Simulation summary

We ran binary-encounter-Bethe (BEB) theory on Hartree-Fock orbitals with an ωB97M-V threshold on gaseous SiMe3(NC4H8) (name: trimethyl(pyrrolidino)silane) (remark: not checked against measurements) and found that its electron-impact ionization rate coefficient (Maxwellian electrons, kT = 2 eV) is 6e-16 m³/s, its electron-impact ionization rate coefficient (Maxwellian electrons, kT = 3 eV) is 4.5e-15 m³/s, its electron-impact ionization rate coefficient (Maxwellian electrons, kT = 5 eV) is 2.9e-14 m³/s and its electron-impact ionization rate coefficient (Maxwellian electrons, kT = 10 eV) is 1.6e-13 m³/s.
When gaseous Ga(NEtMe)2 (name: bis(ethylmethylamido)gallium) is calculated with binary-encounter-Bethe (BEB) theory on Hartree-Fock orbitals with an ωB97M-V threshold (remark: not checked against measurements), the electron-impact ionization rate coefficient (Maxwellian electrons, kT = 2 eV) is 8.7e-16 m³/s, the electron-impact ionization rate coefficient (Maxwellian electrons, kT = 3 eV) is 5.5e-15 m³/s, the electron-impact ionization rate coefficient (Maxwellian electrons, kT = 5 eV) is 3.2e-14 m³/s and the electron-impact ionization rate coefficient (Maxwellian electrons, kT = 10 eV) is 1.6e-13 m³/s.
We ran binary-encounter-Bethe (BEB) theory on Hartree-Fock orbitals with an ωB97M-V threshold on gaseous GaCl3(SMe2) (name: trichloro(dimethyl sulfide)gallium) (remark: not checked against measurements) and found that its electron-impact ionization rate coefficient (Maxwellian electrons, kT = 2 eV) is 3.2e-16 m³/s, its electron-impact ionization rate coefficient (Maxwellian electrons, kT = 3 eV) is 3.2e-15 m³/s, its electron-impact ionization rate coefficient (Maxwellian electrons, kT = 5 eV) is 2.4e-14 m³/s and its electron-impact ionization rate coefficient (Maxwellian electrons, kT = 10 eV) is 1.3e-13 m³/s.
When gaseous PdCpF (name: (cyclopentadienyl)fluoropalladium) is calculated with binary-encounter-Bethe (BEB) theory on Hartree-Fock orbitals with an ωB97M-V threshold (remark: not checked against measurements; Hartree-Fock's electronic state may differ from DFT's; a ground state's spin is unsure), the electron-impact ionization rate coefficient (Maxwellian electrons, kT = 2 eV) is 4.6e-16 m³/s, the electron-impact ionization rate coefficient (Maxwellian electrons, kT = 3 eV) is 3.1e-15 m³/s, the electron-impact ionization rate coefficient (Maxwellian electrons, kT = 5 eV) is 1.8e-14 m³/s and the electron-impact ionization rate coefficient (Maxwellian electrons, kT = 10 eV) is 9.6e-14 m³/s.
When gaseous WCl5(OEt) (name: pentachloro(ethoxo)tungsten) is calculated with binary-encounter-Bethe (BEB) theory on Hartree-Fock orbitals with an ωB97M-V threshold (remark: not checked against measurements; Hartree-Fock's electronic state may differ from DFT's), the electron-impact ionization rate coefficient (Maxwellian electrons, kT = 2 eV) is 3.1e-16 m³/s, the electron-impact ionization rate coefficient (Maxwellian electrons, kT = 3 eV) is 3.3e-15 m³/s, the electron-impact ionization rate coefficient (Maxwellian electrons, kT = 5 eV) is 2.7e-14 m³/s and the electron-impact ionization rate coefficient (Maxwellian electrons, kT = 10 eV) is 1.6e-13 m³/s.
We ran binary-encounter-Bethe (BEB) theory on Hartree-Fock orbitals with an ωB97M-V threshold on gaseous SiPhF2 (name: difluoro(phenyl)silicon) (remark: not checked against measurements) and found that its electron-impact ionization rate coefficient (Maxwellian electrons, kT = 2 eV) is 4.6e-16 m³/s, its electron-impact ionization rate coefficient (Maxwellian electrons, kT = 3 eV) is 3.2e-15 m³/s, its electron-impact ionization rate coefficient (Maxwellian electrons, kT = 5 eV) is 1.9e-14 m³/s and its electron-impact ionization rate coefficient (Maxwellian electrons, kT = 10 eV) is 1e-13 m³/s.
We ran binary-encounter-Bethe (BEB) theory on Hartree-Fock orbitals with an ωB97M-V threshold on gaseous Cr(PF3) (name: (trifluorophosphine)chromium) (remark: not checked against measurements; Hartree-Fock's electronic state may differ from DFT's) and found that its electron-impact ionization rate coefficient (Maxwellian electrons, kT = 2 eV) is 1.7e-15 m³/s, its electron-impact ionization rate coefficient (Maxwellian electrons, kT = 3 eV) is 6.4e-15 m³/s, its electron-impact ionization rate coefficient (Maxwellian electrons, kT = 5 eV) is 2.2e-14 m³/s and its electron-impact ionization rate coefficient (Maxwellian electrons, kT = 10 eV) is 7.6e-14 m³/s.
We ran binary-encounter-Bethe (BEB) theory on Hartree-Fock orbitals with an ωB97M-V threshold on gaseous TaHCl4 (name: tetrachlorohydridotantalum) (remark: not checked against measurements; Hartree-Fock's electronic state may differ from DFT's) and found that its electron-impact ionization rate coefficient (Maxwellian electrons, kT = 2 eV) is 2e-16 m³/s, its electron-impact ionization rate coefficient (Maxwellian electrons, kT = 3 eV) is 2.2e-15 m³/s, its electron-impact ionization rate coefficient (Maxwellian electrons, kT = 5 eV) is 1.8e-14 m³/s and its electron-impact ionization rate coefficient (Maxwellian electrons, kT = 10 eV) is 1e-13 m³/s.
We ran binary-encounter-Bethe (BEB) theory on Hartree-Fock orbitals with an ωB97M-V threshold on gaseous BH3(CO) (name: carbonyltrihydridoboron) (remark: not checked against measurements) and found that its electron-impact ionization rate coefficient (Maxwellian electrons, kT = 2 eV) is 6.9e-17 m³/s, its electron-impact ionization rate coefficient (Maxwellian electrons, kT = 3 eV) is 7.5e-16 m³/s, its electron-impact ionization rate coefficient (Maxwellian electrons, kT = 5 eV) is 5.9e-15 m³/s and its electron-impact ionization rate coefficient (Maxwellian electrons, kT = 10 eV) is 3.5e-14 m³/s.
When gaseous GeCl2(CO) (name: carbonyldichlorogermanium) is calculated with binary-encounter-Bethe (BEB) theory on Hartree-Fock orbitals with an ωB97M-V threshold (remark: not checked against measurements), the electron-impact ionization rate coefficient (Maxwellian electrons, kT = 2 eV) is 2.6e-16 m³/s, the electron-impact ionization rate coefficient (Maxwellian electrons, kT = 3 eV) is 2.3e-15 m³/s, the electron-impact ionization rate coefficient (Maxwellian electrons, kT = 5 eV) is 1.6e-14 m³/s and the electron-impact ionization rate coefficient (Maxwellian electrons, kT = 10 eV) is 8.4e-14 m³/s.
We ran binary-encounter-Bethe (BEB) theory on Hartree-Fock orbitals with an ωB97M-V threshold on gaseous WCl2(NH2) (name: amidodichlorotungsten) (remark: not checked against measurements; Hartree-Fock's electronic state may differ from DFT's) and found that its electron-impact ionization rate coefficient (Maxwellian electrons, kT = 2 eV) is 3.9e-16 m³/s, its electron-impact ionization rate coefficient (Maxwellian electrons, kT = 3 eV) is 3e-15 m³/s, its electron-impact ionization rate coefficient (Maxwellian electrons, kT = 5 eV) is 1.9e-14 m³/s and its electron-impact ionization rate coefficient (Maxwellian electrons, kT = 10 eV) is 9.7e-14 m³/s.
We ran binary-encounter-Bethe (BEB) theory on Hartree-Fock orbitals with an ωB97M-V threshold on gaseous IrMeF (name: fluoro(methyl)iridium) (remark: not checked against measurements; Hartree-Fock's electronic state may differ from DFT's; a ground state's spin is unsure) and found that its electron-impact ionization rate coefficient (Maxwellian electrons, kT = 2 eV) is 2.7e-16 m³/s, its electron-impact ionization rate coefficient (Maxwellian electrons, kT = 3 eV) is 2e-15 m³/s, its electron-impact ionization rate coefficient (Maxwellian electrons, kT = 5 eV) is 1.2e-14 m³/s and its electron-impact ionization rate coefficient (Maxwellian electrons, kT = 10 eV) is 6.3e-14 m³/s.
When gaseous AlMe(CF3) (name: methyl(trifluoromethyl)aluminium) is calculated with binary-encounter-Bethe (BEB) theory on Hartree-Fock orbitals with an ωB97M-V threshold (remark: not checked against measurements), the electron-impact ionization rate coefficient (Maxwellian electrons, kT = 2 eV) is 3.6e-16 m³/s, the electron-impact ionization rate coefficient (Maxwellian electrons, kT = 3 eV) is 2.2e-15 m³/s, the electron-impact ionization rate coefficient (Maxwellian electrons, kT = 5 eV) is 1.2e-14 m³/s and the electron-impact ionization rate coefficient (Maxwellian electrons, kT = 10 eV) is 6.1e-14 m³/s.
When gaseous Zr(iPr)(OMe)3 (name: isopropyltrimethoxozirconium) is calculated with binary-encounter-Bethe (BEB) theory on Hartree-Fock orbitals with an ωB97M-V threshold (remark: not checked against measurements; Hartree-Fock's electronic state may differ from DFT's), the electron-impact ionization rate coefficient (Maxwellian electrons, kT = 2 eV) is 6.8e-16 m³/s, the electron-impact ionization rate coefficient (Maxwellian electrons, kT = 3 eV) is 4.8e-15 m³/s, the electron-impact ionization rate coefficient (Maxwellian electrons, kT = 5 eV) is 3e-14 m³/s and the electron-impact ionization rate coefficient (Maxwellian electrons, kT = 10 eV) is 1.6e-13 m³/s.
We ran binary-encounter-Bethe (BEB) theory on Hartree-Fock orbitals with an ωB97M-V threshold on gaseous CrO2HEt (name: ethylhydridodioxochromium) (remark: not checked against measurements; its ionization threshold is unsure; Hartree-Fock's electronic state may differ from DFT's) and found that its electron-impact ionization rate coefficient (Maxwellian electrons, kT = 2 eV) is 1.1e-16 m³/s, its electron-impact ionization rate coefficient (Maxwellian electrons, kT = 3 eV) is 1.2e-15 m³/s, its electron-impact ionization rate coefficient (Maxwellian electrons, kT = 5 eV) is 9.6e-15 m³/s and its electron-impact ionization rate coefficient (Maxwellian electrons, kT = 10 eV) is 6e-14 m³/s.
We ran binary-encounter-Bethe (BEB) theory on Hartree-Fock orbitals with an ωB97M-V threshold on gaseous CrOCl (name: chlorooxochromium) (remark: not checked against measurements; its ionization threshold is unsure; Hartree-Fock's electronic state may differ from DFT's) and found that its electron-impact ionization rate coefficient (Maxwellian electrons, kT = 2 eV) is 1.3e-16 m³/s, its electron-impact ionization rate coefficient (Maxwellian electrons, kT = 3 eV) is 1.2e-15 m³/s, its electron-impact ionization rate coefficient (Maxwellian electrons, kT = 5 eV) is 8.8e-15 m³/s and its electron-impact ionization rate coefficient (Maxwellian electrons, kT = 10 eV) is 4.8e-14 m³/s.